## Sn4Se3S5, 2D form
PBEsol results
remark: doubtful: the cell and its end members may not have kept one structure
alloy formation energy referenced to the corresponding SnS2 and SnSe2 sheets: 5.377 meV atom⁻¹